First-principles data

## Ta2Ge [Pnma], (100) surface, 10.2 Å film
r2SCAN results
surface energy: 3.11 J/m²